With r2SCAN+rVV10, we obtain for rutile-phase TiO2 containing 2 P in place of Ti and 2 N in place of O per 8 formula units (most favorable arrangement found, C2 symmetry, no external stress) (remark: not checked against measurements; the rutile cell is partly reconstructed) an oxygen character of the valence-band-edge states of 0.50, a nitrogen character of the valence-band-edge states of 0.39, a titanium character of the valence-band-edge states of 0.11, a Ti contribution to the conduction band minimum of 0.91 and an O contribution to the conduction band minimum of 0.07.

With r2SCAN+rVV10, we obtain for rutile TiO2 with 1 Ti replaced by Ba and 1 oxygen vacancy in a supercell of 12 formula units (most favorable arrangement found, P1 symmetry, no external stress) (remark: not checked against measurements; the rutile cell is probably only metastable; the rutile cell is partly reconstructed; the rutile cell can't hold a distortion that may lower it) an oxygen character of the valence-band-edge states of 0.96, a Ti contribution to the conduction band minimum of 0.94 and an O contribution to the conduction band minimum of 0.06.

With r2SCAN+rVV10, we obtain for rutile TiO2 with 2 Ti replaced by Al and 1 oxygen vacancy in a supercell of 16 formula units (film orientation: (101), biaxial strain: +2%, space group: P1, configuration: lowest in energy found) (remark: not checked against measurements; the rutile cell can't hold a distortion that may lower it; for one orientation of the dopants) an oxygen character of the valence-band-edge states of 0.97, a Ti contribution to the conduction band minimum of 0.94 and an O contribution to the conduction band minimum of 0.06.

With r2SCAN+rVV10, we obtain for Ruddlesden-Popper Sr2TiO4 with 1 Sr replaced by Ca per 4 formula units (stress-free, space group Cm) (remark: not checked against measurements) an oxygen character of the valence-band-edge states of 0.97 and a Ti contribution to the conduction band minimum of 0.95.

With r2SCAN+rVV10, we obtain for anatase-structured TiO2 ((112) epilayer with -3% biaxial strain, sp. gr. C2/c) (remark: not checked against measurements) an oxygen character of the valence-band-edge states of 0.97 and a Ti contribution to the conduction band minimum of 0.97.

With r2SCAN+rVV10, we obtain for anatase TiO2 with 1 Gd for Ti and 1 interstitial H in 8 formula units (lowest arrangement found, stress-free, space group P1) (remark: not checked against measurements; 4f levels left out) an oxygen character of the valence-band-edge states of 0.96 and a Ti contribution to the conduction band minimum of 0.97.

With r2SCAN+rVV10, we obtain for the 8-formula-unit perovskite BaTiO3 cell containing 1 Ti in place of Ba and 1 vacant Ba site (lowest in energy of the configurations tested, no applied stress, space group Pm) (remark: not checked against measurements) an oxygen character of the valence-band-edge states of 0.99, a Ti contribution to the conduction band minimum of 0.89 and an O contribution to the conduction band minimum of 0.10.

With r2SCAN+rVV10, we obtain for rutile-phase TiO2 with 1 substitutional Ge on the Ti sublattice per 8-formula-unit supercell ((110) film coherently strained to MoO2, space group Cm) (remark: not checked against measurements; for one orientation of the dopants) an oxygen character of the valence-band-edge states of 0.95, a titanium character of the valence-band-edge states of 0.05, a Ti contribution to the conduction band minimum of 0.89 and an O contribution to the conduction band minimum of 0.07.

With r2SCAN+rVV10, we obtain for SrTiO3 crystallized in a perovskite lattice (+3% biaxially strained (111) film, Cc structure) (remark: not checked against measurements) an oxygen character of the valence-band-edge states of 0.98, a Ti contribution to the conduction band minimum of 0.88 and an O contribution to the conduction band minimum of 0.09.

With r2SCAN+rVV10, we obtain for CdTiO3 crystallized in a perovskite lattice (stress-free, space group Pna21) (remark: not checked against measurements) an oxygen character of the valence-band-edge states of 0.89, a cadmium character of the valence-band-edge states of 0.09 and a Ti contribution to the conduction band minimum of 0.95.

With r2SCAN+rVV10, we obtain for BaTiO3 crystallized in a perovskite lattice (film orientation: (111), biaxial strain: +2%, space group: Cm, No. 8) (remark: not checked against measurements) an oxygen character of the valence-band-edge states of 0.99, a Ti contribution to the conduction band minimum of 0.86 and an O contribution to the conduction band minimum of 0.12.

Calculations on perovskite SrTiO3 with 1 Ba for Sr in 4 formula units ((001) film at +2% biaxial strain, space group Pmm2) with r2SCAN+rVV10 (remark: not checked against measurements; functionals give different space groups; for one orientation of the dopants) yield an oxygen character of the valence-band-edge states of 0.99, a Ti contribution to the conduction band minimum of 0.92 and an O contribution to the conduction band minimum of 0.06.

With r2SCAN+rVV10, we obtain for RP-phase Ca3Zr2O7 ((001) film at -2% biaxial strain, space group Cmc21) (remark: not checked against measurements) an oxygen character of the valence-band-edge states of 0.95, a Zr contribution to the conduction band minimum of 0.77, a Ca contribution to the conduction band minimum of 0.15 and an O contribution to the conduction band minimum of 0.08.

Calculations on rutile TiO2 with 2 Ti replaced by Al and 1 oxygen vacancy in a supercell of 8 formula units (film orientation: (101), biaxial strain: -1%, space group: P1, configuration: lowest in energy found) with r2SCAN+rVV10 (remark: not checked against measurements) yield an oxygen character of the valence-band-edge states of 0.98, a Ti contribution to the conduction band minimum of 0.89 and an O contribution to the conduction band minimum of 0.09.

Calculations on rutile-phase TiO2 doped substitutionally with 1 Al in place of Ti and interstitially with 1 H per 8 formula units (film orientation: (110), biaxial strain: +2%, space group: P1, configuration: lowest in energy found) with r2SCAN+rVV10 (remark: not checked against measurements) yield an oxygen character of the valence-band-edge states of 0.98, a Ti contribution to the conduction band minimum of 0.95 and an O contribution to the conduction band minimum of 0.05.

Calculations on rutile TiO2 with 2 Ti replaced by Al and 1 oxygen vacancy in a supercell of 16 formula units (lowest-energy config. found, (110) film strained to match IrO2, s.g. Cm) with r2SCAN+rVV10 (remark: not checked against measurements; the rutile cell can't hold a distortion that may lower it; for one orientation of the dopants) yield an oxygen character of the valence-band-edge states of 0.99, a Ti contribution to the conduction band minimum of 0.93 and an O contribution to the conduction band minimum of 0.06.

With r2SCAN+rVV10, we obtain for Ruddlesden-Popper Ba3Hf2O7 (stress-free, space group I4/mmm) (remark: not checked against measurements) an oxygen character of the valence-band-edge states of 0.99, a Hf contribution to the conduction band minimum of 0.64, a Ba contribution to the conduction band minimum of 0.29 and an O contribution to the conduction band minimum of 0.06.

Calculations on rutile-phase TiO2 doped substitutionally with 1 Al in place of Ti and interstitially with 1 H per 8 formula units (lowest-energy configuration found, (110) film coherently strained to SnO2, space group P1) with r2SCAN+rVV10 (remark: not checked against measurements) yield an oxygen character of the valence-band-edge states of 0.98, a Ti contribution to the conduction band minimum of 0.95 and an O contribution to the conduction band minimum of 0.05.

With r2SCAN+rVV10, we obtain for a perovskite (SrTiO3)_4 cell with 1 H inserted interstitially and In occupying 1 of the Ti positions (most favorable arrangement found, P1 symmetry, no external stress) (remark: not checked against measurements) an oxygen character of the valence-band-edge states of 0.97 and a Ti contribution to the conduction band minimum of 0.95.

Calculations on a rutile-based superlattice of TiO2 and ZrO2 layered parallel to the (100) plane (m = 1 and n = 3 cation layers, stress σ = 0, P2) with r2SCAN+rVV10 (remark: not checked against measurements) yield an oxygen character of the valence-band-edge states of 1, a Ti contribution to the conduction band minimum of 0.75, a Zr contribution to the conduction band minimum of 0.16 and an O contribution to the conduction band minimum of 0.10.

Calculations on perovskite SrTiO3 with 1 Sr replaced by La and 1 Ti by Al in a supercell of 4 formula units (film orientation: (110), biaxial strain: 0%, space group: P1, configuration: lowest in energy found) with r2SCAN+rVV10 (remark: not checked against measurements; for one orientation of the dopants; its symmetry isn't settled) yield an oxygen character of the valence-band-edge states of 0.97 and a Ti contribution to the conduction band minimum of 0.96.

With r2SCAN+rVV10, we obtain for rutile TiO2 with 2 Ti replaced by La and 1 oxygen vacancy in a supercell of 8 formula units (most favorable arrangement found, P1 symmetry, no external stress) (remark: not checked against measurements; the rutile cell is probably only metastable; the rutile cell is partly reconstructed) an oxygen character of the valence-band-edge states of 0.96, a Ti contribution to the conduction band minimum of 0.89 and an O contribution to the conduction band minimum of 0.10.

With r2SCAN+rVV10, we obtain for a rutile-based superlattice of TiO2 and ZrO2 layered parallel to the (001) plane (1 and 1 cation planes in turn, stress-free, space group Cmc21) (remark: not checked against measurements) an oxygen character of the valence-band-edge states of 0.99, a Ti contribution to the conduction band minimum of 0.80, a Zr contribution to the conduction band minimum of 0.13 and an O contribution to the conduction band minimum of 0.07.

With r2SCAN+rVV10, we obtain for La/F co-substituted anatase TiO2 with 1 La on the Ti sublattice and 1 F on the O sublattice per 8 f.u. (lowest-energy config. found, stress = 0, SG Cm) (remark: not checked against measurements; functionals give different space groups) an oxygen character of the valence-band-edge states of 0.94 and a Ti contribution to the conduction band minimum of 0.98.

With r2SCAN+rVV10, we obtain for the 4-formula-unit perovskite SrTiO3 cell containing 2 N in place of O and 1 vacant O site (most favorable arrangement found, P1 symmetry, no external stress) (remark: not checked against measurements) an oxygen character of the valence-band-edge states of 0.56, a nitrogen character of the valence-band-edge states of 0.34, a titanium character of the valence-band-edge states of 0.06 and a Ti contribution to the conduction band minimum of 0.94.

Calculations on a rutile-based superlattice of TiO2 and SnO2 layered parallel to the (100) plane (m = 3 and n = 3 cation layers, stress σ = 0, P2) with r2SCAN+rVV10 (remark: not checked against measurements) yield an oxygen character of the valence-band-edge states of 0.99, a Ti contribution to the conduction band minimum of 0.67, an O contribution to the conduction band minimum of 0.18 and a Sn contribution to the conduction band minimum of 0.15.

Calculations on perovskite CaTiO3 with 3 Ti replaced by Sn in a supercell of 8 formula units (single SQS, zero stress, space group P1) with r2SCAN+rVV10 (remark: not checked against measurements) yield an oxygen character of the valence-band-edge states of 0.95, a Ti contribution to the conduction band minimum of 0.94 and an O contribution to the conduction band minimum of 0.05.

With r2SCAN+rVV10, we obtain for rutile-phase TiO2 with 1 substitutional Si on the Ti sublattice per 8-formula-unit supercell ((110) film coherently strained to MoO2, space group Cm) (remark: not checked against measurements; for one orientation of the dopants) an oxygen character of the valence-band-edge states of 0.94, a titanium character of the valence-band-edge states of 0.06, a Ti contribution to the conduction band minimum of 0.94 and an O contribution to the conduction band minimum of 0.06.

Calculations on r-TiO2 (rutile phase) ((111) film coherently strained to RhO2, space group C2/m) with r2SCAN+rVV10 (remark: not checked against measurements; its symmetry isn't settled) yield an oxygen character of the valence-band-edge states of 0.99 and a Ti contribution to the conduction band minimum of 0.96.

With r2SCAN+rVV10, we obtain for a (100) superlattice of rutile TiO2 and HfO2 (1 and 1 cation planes in turn, stress-free, space group Cmm2) (remark: not checked against measurements) an oxygen character of the valence-band-edge states of 0.99, a Ti contribution to the conduction band minimum of 0.81, a Hf contribution to the conduction band minimum of 0.11 and an O contribution to the conduction band minimum of 0.08.

Calculations on rutile TiO2 with 2 Ti replaced by Y and 1 oxygen vacancy in a supercell of 8 formula units (lowest-energy configuration found, (110) film under +2% biaxial strain, space group Imm2) with r2SCAN+rVV10 (remark: not checked against measurements; for one orientation of the dopants) yield an oxygen character of the valence-band-edge states of 0.99, a Ti contribution to the conduction band minimum of 0.93 and an O contribution to the conduction band minimum of 0.05.

Calculations on RP-phase Sr2HfO4 (space group P42/ncm, zero stress) with r2SCAN+rVV10 (remark: not checked against measurements) yield an oxygen character of the valence-band-edge states of 0.93, a strontium character of the valence-band-edge states of 0.05, a Hf contribution to the conduction band minimum of 0.81 and a Sr contribution to the conduction band minimum of 0.15.